First-principles data

compound & space group & case & functional & remark & surface energy [J/m²] \\
\hline
As$_3$BGa$_2$ & P4$_2$/mnm & (201) surface & r2SCAN & - & 0.60 \\
Re$_5$WZr$_3$ & R$\bar{3}$ & (10$\bar{1}$0) surface & r2SCAN & - & 3.01 \\
Li$_{16}$O$_9$ & I4/mmm & (301) surface & r2SCAN & - & 0.66 \\
PbS$_2$Sr & I4$_1$/amd & (100) surface & r²SCAN+rVV10 & - & 0.44 \\
O$_3$P$_2$ & P2$_1$ & (100) surface & r²SCAN+rVV10 & perhaps lowered by a distortion & 0.91 \\
FeOsSiTi & F$\bar{4}$3m & (111) surface, spin-restricted & r2SCAN & may be polar & 3.24 \\
AgCuO$_2$ & C2/m & (10$\bar{1}$) surface & r2SCAN & - & 0.24 \\
CeRbSe$_4$Sn & P4/nbm & (112) surface & r2SCAN & - & 0.30 \\
AlGaN$_2$ & Pmc2$_1$ & (120) surface & r2SCAN & - & 2.17 \\
Ba$_2$Ge$_2$O$_7$Pb & P$\bar{1}$ & (01$\bar{1}$) surface & r²SCAN+rVV10 & perhaps lowered by a distortion & 0.55 \\
TlIn7Ga16N24 & Pm & (010) surface & r2SCAN & - & 1.68 \\
Cu$_2$O$_3$Si & P6/mmm & (0001) surface & r2SCAN & - & 0.36 \\